First-principles data

* argutite (germanium(IV) oxide), complex of a substitutional Ga impurity at the Ge site and a substitutional Ga impurity at the Ge site, most favourable atomic arrangement for each defect charge: HSE06 (remark: not checked against measurements) V_rel (q = 0) 7.6 Å³
* θ-Al2O3 (C2/m), S on O's site next to a vacancy of O, in the lowest form on its migration path: DD-r2SCAN (remark: not checked against measurements) V_rel (q = 0) 8.0 Å³
* zinc-blende GaAs (F-43m), Si on Ga's site next to Zn on Ga's site, in its lowest form at each charge: r²SCAN V_rel (q = 0) -4.3 Å³, lowest (most negative or least positive) strain derivative of the formation energy among defect orientations, (001) biaxial tension, q = 0 20 meV/%, (dE_f/dε_∥)_max over orientations, (001) biaxial strain, tension positive, q = 0 24 meV/%, rate of change of the formation energy with uniaxial-stress tensile strain along [110], q = 0, lowest value over orientations 9 meV/%, maximum ∂E_form/∂ε over orientations, uniaxial tension along [110] with lateral relaxation, charge state 0 12 meV/%
* rhombohedral perovskite lanthanum aluminium oxide, Sb interstitial defect, minimum-energy geometry along the jump path: HSE06 (remark: rough, as the host's stress is far from linear; a rival form or path lies close; not checked against measurements) relaxation volume in charge state +3 with the Fermi level at the valence band maximum 33.5 Å³, relaxation volume of the defect with charge +3, electron chemical potential at the CBM 29.1 Å³
* 4H-carborundum, complex of a C interstitial and C on the Si site, most favourable atomic arrangement for each defect charge: HSE06 (remark: not checked against measurements) relaxation volume in charge state +2 with the Fermi level at the valence band maximum 0.2 Å³, relaxation volume of the defect with charge +2, electron chemical potential at the CBM 1.0 Å³, ∂E^f/∂ε_biax, (001) plane, tensile ε > 0, q = +2, E_F = VBM -75 meV/%, strain derivative of the defect formation energy for uniaxial stress along [100] (tensile strain positive), charge state +2, E_F at the VBM, minimum over defect orientations -105 meV/%, upper limit over orientations of the formation energy vs. tensile strain slope, uniaxial stress along [100], charge +2, Fermi energy at the valence band edge 122 meV/%
* alpha-quartz silicon(IV) oxide, complex of a substitutional Zr impurity at the Si site and a substitutional N impurity at the O site, most favourable atomic arrangement for each defect charge: DD-r2SCAN (remark: depends on the cell's size; not checked against measurements) relaxation volume in charge state +2 with the Fermi level at the valence band maximum 0.5 Å³, relaxation volume of the defect with charge +2, electron chemical potential at the CBM 41.8 Å³
* AlN (aluminium nitride), complex of a substitutional Be impurity at the Al site and a substitutional Be impurity at the Al site, most favourable atomic arrangement for each defect charge: HSE06 (remark: not checked against measurements) relaxation volume in charge state -1 with the Fermi level at the valence band maximum -6.0 Å³, relaxation volume of the defect with charge -1, electron chemical potential at the CBM -13.0 Å³, ∂E^f/∂ε_biax, (001) plane, tensile ε > 0, q = -1, E_F = VBM 61 meV/%, strain derivative of the defect formation energy for uniaxial stress along [100] (tensile strain positive), charge state -1, E_F at the VBM, minimum over defect orientations 21 meV/%, upper limit over orientations of the formation energy vs. tensile strain slope, uniaxial stress along [100], charge -1, Fermi energy at the valence band edge 23 meV/%
* diamond cubic Si (Fd-3m), Al on Si's site next to Pt on Si's site, in its lowest form at each charge: DD-r2SCAN V_rel (q = 0) 3.2 Å³, lowest (most negative or least positive) strain derivative of the formation energy among defect orientations, (001) biaxial tension, q = 0 -65 meV/%, (dE_f/dε_∥)_max over orientations, (001) biaxial strain, tension positive, q = 0 -6 meV/%, rate of change of the formation energy with uniaxial-stress tensile strain along [110], q = 0, lowest value over orientations -84 meV/%, maximum ∂E_form/∂ε over orientations, uniaxial tension along [110] with lateral relaxation, charge state 0 23 meV/%
* baddeleyite (zirconium(IV) oxide), complex of a substitutional Ta impurity at the Zr site and a substitutional Si impurity at the Zr site, most favourable atomic arrangement for each defect charge: HSE06 (remark: not checked against measurements) relaxation volume in charge state -1 with the Fermi level at the valence band maximum 3.0 Å³, relaxation volume of the defect with charge -1, electron chemical potential at the CBM 3.6 Å³, ∂E^f/∂ε_biax, (001) plane, tensile ε > 0, q = -1, E_F = VBM 19 meV/%, slope of defect formation energy vs. tensile strain, uniaxial stress along [100], charge -1, Fermi level at the valence band edge -100 meV/%
* wurtzite GaN (P63mc), Ca on Ga's site next to Ge on Ga's site, in its lowest form at each charge: r²SCAN (remark: not checked against measurements) V_rel (q = 0) 9.9 Å³, biaxial strain coefficient of the formation energy, (001) plane, tensile strain positive, charge state q = 0 -206 meV/%, strain coefficient of the formation energy for uniaxial stress along [100], tension positive, charge state q = 0 -69 meV/%
* bixbyite yttrium sesquioxide, complex of a substitutional F impurity at the O site and a substitutional Ca impurity at the Y site, most favourable atomic arrangement for each defect charge: r²SCAN (remark: not checked against measurements) V_rel (q = 0) 2.3 Å³, lowest (most negative or least positive) strain derivative of the formation energy among defect orientations, (001) biaxial tension, q = 0 -29 meV/%, (dE_f/dε_∥)_max over orientations, (001) biaxial strain, tension positive, q = 0 -14 meV/%, rate of change of the formation energy with uniaxial-stress tensile strain along [110], q = 0, lowest value over orientations -13 meV/%, maximum ∂E_form/∂ε over orientations, uniaxial tension along [110] with lateral relaxation, charge state 0 -3 meV/%
* Ge (germanium), complex of a F interstitial defect and substitutional Al, most favourable atomic arrangement for each defect charge: HSE06 V_rel (q = 0) 18.6 Å³, biaxial strain coefficient of the formation energy, (001) plane, tensile strain positive, charge state q = 0 -109 meV/%, rate of change of the formation energy with uniaxial-stress tensile strain along [110], q = 0, lowest value over orientations -83 meV/%, maximum ∂E_form/∂ε over orientations, uniaxial tension along [110] with lateral relaxation, charge state 0 -24 meV/%
* monoclinic HfO2 (P21/c), C on O's site next to Lu on Hf's site, in its lowest form at each charge: DD-r2SCAN (remark: not checked against measurements) V_rel (q = 0) 7.9 Å³
* GaP (gallium monophosphide), complex of a missing P atom and a substitutional Zn impurity at the Ga site, most favourable atomic arrangement for each defect charge: DD-r2SCAN (remark: not checked against measurements) relaxation volume in charge state -1 with the Fermi level at the valence band maximum -12.5 Å³, relaxation volume of the defect with charge -1, electron chemical potential at the CBM -9.6 Å³, lowest (most negative or least positive) strain derivative of the formation energy among defect orientations, (001) biaxial tension, charge state -1, Fermi level at the valence band maximum 44 meV/%, largest (most positive) strain derivative of the formation energy among defect orientations, (001) biaxial tension, charge state -1, Fermi level at the valence band maximum 154 meV/%, strain derivative of the defect formation energy for uniaxial stress along [110] (tensile strain positive), charge state -1, E_F at the VBM, minimum over defect orientations 9 meV/%, upper limit over orientations of the formation energy vs. tensile strain slope, uniaxial stress along [110], charge -1, Fermi energy at the valence band edge 132 meV/%
* monoclinic gallium sesquioxide, complex of a substitutional Mg impurity at the Ga site and a substitutional Al impurity at the Ga site, most favourable atomic arrangement for each defect charge: DD-r2SCAN (remark: not checked against measurements) relaxation volume in charge state +1 with the Fermi level at the valence band maximum 2.2 Å³, relaxation volume of the defect with charge +1, electron chemical potential at the CBM 9.4 Å³
* HfZrO4 (Pc), Sc on Hf's site next to W on Hf's site, an ordered alloy, in its lowest form at each charge: DD-r2SCAN (remark: not checked against measurements) relaxation volume in charge state +1 with the Fermi level at the valence band maximum -4.1 Å³, relaxation volume of the defect with charge +1, electron chemical potential at the CBM -2.0 Å³, ∂E^f/∂ε_biax, (001) plane, tensile ε > 0, q = +1, E_F = VBM 71 meV/%, slope of defect formation energy vs. tensile strain, uniaxial stress along [100], charge +1, Fermi level at the valence band edge -13 meV/%